Q: What does GGA-PBEsol give for In3Rh5PdGd3 (Imm2) (remark: doubtful: the cell and its end members may not have kept one structure)?
A: The mixing energy relative to GdPd2In and GdRh2In in the Fm-3m structure is 16.78 meV atom⁻¹.